First-principles data

## Pd₈Ge₂P(201) surface (C2/m)
r2SCAN results
remark: on (201), next to Pd
H₂O dissociation barrier relative to the adsorbed molecule at the r2SCAN level: 1.36 eV
activation barrier E_a for dissociative adsorption of H₂O(g) calculated with the r2SCAN functional: 0.86 eV
r2SCAN dissociative adsorption energy of H₂O (adjacent fragments): 0.27 eV
transition-state (TS) energy for H₂O splitting at the r2SCAN level: 0.857 eV

## Hf5CN4 (R-3m), (10-110) surface
r2SCAN results
remark: on (1 0 −1 10), O next to Hf, H to C and Hf
H₂O dissociation barrier relative to the adsorbed molecule at the r2SCAN level: 0.21 eV
transition-state (TS) energy for H₂O splitting at the r2SCAN level: -0.568 eV

## RhPb₂(110) surface (I4/mcm)
r2SCAN results
remark: on (110), O next to Pb, H to Rh
H₂O dissociation barrier relative to the adsorbed molecule at the r2SCAN level: 1.02 eV
activation barrier E_a for dissociative adsorption of H₂O(g) calculated with the r2SCAN functional: 0.76 eV
r2SCAN dissociative adsorption energy of H₂O (adjacent fragments): 0.00 eV
transition-state (TS) energy for H₂O splitting at the r2SCAN level: 0.765 eV

## ZrMnGe (Pnma), (210) surface
r2SCAN results
remark: on (210), next to Zr
H₂O dissociation barrier relative to the adsorbed molecule at the r2SCAN level: 0.76 eV
transition-state (TS) energy for H₂O splitting at the r2SCAN level: -0.233 eV

## YRu2B2 (Fddd), (101) surface
r2SCAN results
remark: on (101), O next to Y, H to B and Y
H₂O dissociation barrier relative to the adsorbed molecule at the r2SCAN level: 0.11 eV
transition-state (TS) energy for H₂O splitting at the r2SCAN level: -1.029 eV

## HfCu₂(10-11) surface (P6/mmm)
r2SCAN results
remark: on (10−11), O next to Hf, H to Cu and Hf
H₂O dissociation barrier relative to the adsorbed molecule at the r2SCAN level: 0.39 eV
r2SCAN dissociative adsorption energy of H₂O (adjacent fragments): -2.25 eV
transition-state (TS) energy for H₂O splitting at the r2SCAN level: -0.537 eV

## MgAg2Zn (Fm-3m), (110) surface
r2SCAN results
remark: on (110), O next to Mg, H to Ag
H₂O dissociation barrier relative to the adsorbed molecule at the r2SCAN level: 1.02 eV
activation barrier E_a for dissociative adsorption of H₂O(g) calculated with the r2SCAN functional: 0.30 eV
transition-state (TS) energy for H₂O splitting at the r2SCAN level: 0.296 eV

## CaPtIn(010) surface (Pnma)
r2SCAN results
remark: on (010), O next to Ca, H to Ca and Pt
H₂O dissociation barrier relative to the adsorbed molecule at the r2SCAN level: 0.11 eV
transition-state (TS) energy for H₂O splitting at the r2SCAN level: -0.859 eV